Computed values

We ran r2SCAN+rVV10 on wz-GaN with a cation-site Sc concentration of 25% ((0001) film at -2% biaxial strain, one quasi-random Ga36Sc12N48 cell) and found that its volume per cation site is 23.45 Å³, its c/a ratio is 1.650, its mean internal parameter u is 0.3758 and its mean in-plane stress (positive if tensile) is -7.2 GPa.

When polar Pca2₁ Hf₀.₅Zr₀.₅O₂ containing In on 12.5% of cation sites together with compensating O-site vacancies on 3.12% of O sites (stress-free, one quasi-random Hf14Zr14In4O62 cell) is calculated with r2SCAN+rVV10, the volume per cation site is 33.78 Å³ and the mean polar displacement of the anions from their fluorite sites is 0.228 Å.

We ran r2SCAN+rVV10 on antipolar orthorhombic (Pbca) Hf0.25Zr0.75O2 with uncompensated vacancies on 4.69% of the O sites (stress-free, one quasi-random Zr24Hf8O61 cell) and found that its volume per cation site is 33.26 Å³.

We ran r2SCAN+rVV10 on polar Pca2₁ ZrO₂ containing Y on 6.25% of cation sites together with compensating O-site vacancies on 1.56% of O sites ((001) film at -3% biaxial strain, one quasi-random Zr30Y2O63 cell, uniform polarization reversal through the tetragonal structure) and found that its volume per cation site (at the transition state) is 32.85 Å³ and its computed band gap (at the transition state) is 4.00 eV.

We ran r2SCAN+rVV10 on HfO₂:Ce (Pca2₁, Ce on 6.25% of cation sites) ((001) film at -2% biaxial strain, one quasi-random Hf30Ce2O64 cell, lowest unconstrained path found for polarization reversal in 32 formula units) and found that its volume per cation site (at the transition state) is 32.82 Å³ and its computed band gap (at the transition state) is 2.50 eV.

When t-Hf₀.₅Zr₀.₅O₂:Ca (P42/nmc) with 3.12% Ca on the cation sublattice and 1.56% charge-compensating V_O on the O sublattice (clamped to the polar phase's (001) plane at -2% biaxial strain, in its own lowest orientation, one quasi-random Zr16Hf15CaO63 cell) is calculated with r2SCAN+rVV10, the volume per cation site is 33.09 Å³ and the mean in-plane stress (positive if tensile) is -3.4 GPa.

When wurtzite ZnO with lanthanum substituted on 4.17% of cation sites and a compensating cation-vacancy concentration of 2.08% of cation sites (stress-free, one quasi-random Zn45La2O48 cell) is calculated with r2SCAN+rVV10, the volume per cation site is 23.74 Å³, the c/a ratio is 1.618 and the mean internal parameter u is 0.3785.

We ran r2SCAN+rVV10 on tetragonal (P42/nmc) ZrO2 with Ce on 12.5% of the cation sites (stress-free, one quasi-random Zr28Ce4O64 cell) and found that its volume per cation site is 34.37 Å³.

We ran r2SCAN+rVV10 on Si-doped tetragonal ZrO₂ (P42/nmc) with 6.25% of the cation sites substituted (clamped to the polar phase's (001) plane at -3% biaxial strain, in its own lowest orientation, one quasi-random Zr30Si2O64 cell) (remark: the tetragonal cell is distorted, and is tetragonal only on average) and found that its volume per cation site is 33.17 Å³ and its mean in-plane stress (positive if tensile) is -5.5 GPa.

We ran r2SCAN+rVV10 on layered hexagonal AlN alloyed with Ca and Ti (16.7% and 16.7% of the cation sublattice, respectively), flat layers imposed (stress-free, one quasi-random Al32Ca8Ti8N48 cell) and found that its volume per cation site is 21.97 Å³ and its c/a ratio is 1.258.

We ran r2SCAN+rVV10 on wurtzite-structure AlN containing 8.33 at.% zinc and 8.33 at.% silicon relative to total cations ((0001) film at 0% biaxial strain, one quasi-random Al40Zn4Si4N48 cell, uniform polarization reversal through the layered hexagonal structure) and found that its volume per cation site (at the transition state) is 18.60 Å³, its c/a ratio (at the transition state) is 1.441 and its computed band gap (at the transition state) is 3.75 eV.

We ran r2SCAN+rVV10 on tetragonal (P42/nmc) ZrO2 with Ge on 6.25% of the cation sites (clamped to the polar phase's (001) plane at +3% biaxial strain, in its own lowest orientation, one quasi-random Zr30Ge2O64 cell) (remark: the tetragonal cell is distorted, and is tetragonal only on average) and found that its volume per cation site is 35.51 Å³ and its mean in-plane stress (positive if tensile) is 4.1 GPa.

When polar Pca2₁ HfO₂ containing Ba on 3.12% of cation sites together with compensating O-site vacancies on 1.56% of O sites ((111) film at 0% biaxial strain, one quasi-random Hf31BaO63 cell, uniform polarization reversal through the tetragonal structure) is calculated with r2SCAN+rVV10 (remark: the tetragonal structure is distorted), the volume per cation site (at the transition state) is 33.54 Å³ and the computed band gap (at the transition state) is 4.63 eV.

When sphalerite-type GaN with Mg and Nb occupying 33.3% and 16.7% of the cation sublattice, respectively (stress-free, one quasi-random Ga24Mg16Nb8N48 cell) is calculated with r2SCAN+rVV10, the volume per cation site is 24.63 Å³.

We ran r2SCAN+rVV10 on the noncentrosymmetric orthorhombic Pca2₁ polymorph of HfO₂ ((001) film at +3% biaxial strain, lowest unconstrained path found for polarization reversal in 32 formula units) and found that its volume per cation site (at the transition state) is 34.85 Å³ and its computed band gap (at the transition state) is 5.03 eV.

We ran r2SCAN+rVV10 on yttrium and tantalum co-doped ZrO₂, antipolar orthorhombic phase (Pbca), at 6.25% and 6.25% of cation sites, respectively (clamped to the polar phase's (001) plane at -2% biaxial strain, in its own lowest orientation, one quasi-random Zr28Y2Ta2O64 cell) and found that its volume per cation site is 33.80 Å³ and its mean in-plane stress (positive if tensile) is 0.4 GPa.

When ZrO₂:Ti (Pca2₁, Ti on 25% of cation sites) (stress-free, one quasi-random Zr24Ti8O64 cell, uniform polarization reversal with the polar and spacer layers swapping roles) is calculated with r2SCAN+rVV10, the volume per cation site (at the transition state) is 34.74 Å³ and the computed band gap (at the transition state) is 3.60 eV.

We ran r2SCAN+rVV10 on zincblende GaN with 50% Lu cation substitution (stress-free, one quasi-random Ga24Lu24N48 cell) and found that its volume per cation site is 27.48 Å³.

When rock-salt AlN co-doped with 16.7 at.% Ca and 16.7 at.% Zr (cation basis) (stress-free, one quasi-random Al32Ca8Zr8N48 cell) is calculated with r2SCAN+rVV10, the volume per cation site is 20.59 Å³.

We ran r2SCAN+rVV10 on In-doped wurtzite AlN with In on 8.33% of cation sites, confined to alternate (0001) planes (stress-free, Al44In4N48 cell) and found that its volume per cation site is 21.48 Å³, its c/a ratio is 1.606 and its mean internal parameter u is 0.3809.

We ran r2SCAN+rVV10 on polar Pca2₁ ZrO₂ containing Sc on 6.25% of cation sites together with compensating O-site vacancies on 1.56% of O sites ((001) film at 0% biaxial strain, one quasi-random Zr30Sc2O63 cell, uniform polarization reversal through the tetragonal structure) and found that its volume per cation site (at the transition state) is 33.91 Å³ and its computed band gap (at the transition state) is 4.25 eV.

We ran r2SCAN+rVV10 on polar Pca2₁ ZrO₂ containing Gd on 6.25% of cation sites together with compensating O-site vacancies on 1.56% of O sites (stress-free, one quasi-random Zr30Gd2O63 cell) and found that its volume per cation site is 34.39 Å³ and its mean polar displacement of the anions from their fluorite sites is 0.261 Å.

When wz-Al₀.₇₅Sc₀.₂₅N with a cation-site Ga concentration of 8.33% (stress-free, one quasi-random Al32Sc12Ga4N48 cell, uniform polarization reversal through the layered hexagonal structure) is calculated with r2SCAN+rVV10, the volume per cation site (at the transition state) is 21.49 Å³, the c/a ratio (at the transition state) is 1.285 and the computed band gap (at the transition state) is 2.31 eV.

When antipolar Pbca-ZrO₂ with 3.12% of the host cations replaced by beryllium and 1.56% of the oxygen sites left vacant to compensate (stress-free, one quasi-random Zr31BeO63 cell) is calculated with r2SCAN+rVV10, the volume per cation site is 33.67 Å³.

We ran r2SCAN+rVV10 on zincblende ZnO with 41.7% Mg cation substitution (stress-free, one quasi-random Zn28Mg20O48 cell) and found that its volume per cation site is 23.43 Å³.

When antipolar Pbca Hf₀.₅Zr₀.₅O₂ co-doped with 6.25% Gd on the cation sublattice and 3.12% F on the anion sublattice (stress-free, one quasi-random Hf15Zr15Gd2O62F2 cell) is calculated with r2SCAN+rVV10, the volume per cation site is 33.75 Å³.

When polar Pca2₁ Hf₀.₅Zr₀.₅O₂ containing La on 6.25% of cation sites together with compensating O-site vacancies on 1.56% of O sites ((001) film at -2% biaxial strain, one quasi-random Hf15Zr15La2O63 cell) is calculated with r2SCAN+rVV10, the volume per cation site is 33.27 Å³, the mean polar displacement of the anions from their fluorite sites is 0.297 Å and the mean in-plane stress (positive if tensile) is -8.9 GPa.

When wurtzite AlN with Mg on 8.33% of the cation sites and Hf on 8.33% of the cation sites (stress-free, one quasi-random Al40Mg4Hf4N48 cell) is calculated with r2SCAN+rVV10, the volume per cation site is 21.77 Å³, the c/a ratio is 1.576 and the mean internal parameter u is 0.3864.

When wz-AlN with a cation-site Sc concentration of 4.17% (stress-free, one quasi-random Al46Sc2N48 cell, lowest unconstrained path found for polarization reversal in 48 formula units) is calculated with r2SCAN+rVV10, the volume per cation site (at the transition state) is 21.44 Å³, the c/a ratio (at the transition state) is 1.613 and the computed band gap (at the transition state) is 4.29 eV.

When wz-Al₀.₆₇Sc₀.₃₃N with a cation-site Y concentration of 8.33% ((0001) film at +2% biaxial strain, one quasi-random Al28Sc16Y4N48 cell, uniform polarization reversal through the layered hexagonal structure) is calculated with r2SCAN+rVV10, the volume per cation site (at the transition state) is 22.34 Å³, the c/a ratio (at the transition state) is 1.321 and the computed band gap (at the transition state) is 1.48 eV.

We ran r2SCAN+rVV10 on polar orthorhombic (Pca21) ZrO2 with uncompensated vacancies on 3.12% of the O sites ((111) film at +2% biaxial strain, Zr32O62 cell) and found that its volume per cation site is 34.54 Å³, its mean polar displacement of the anions from their fluorite sites is 0.282 Å and its mean in-plane stress (positive if tensile) is 6.1 GPa.

When polar orthorhombic (Pca21) HfO2 with Ti on 6.25% of the cation sites (clamped to the polar phase's (001) plane at +3% biaxial strain, in its own lowest orientation, one quasi-random Hf30Ti2O64 cell) is calculated with r2SCAN+rVV10, the volume per cation site is 34.11 Å³ and the mean in-plane stress (positive if tensile) is 7.7 GPa.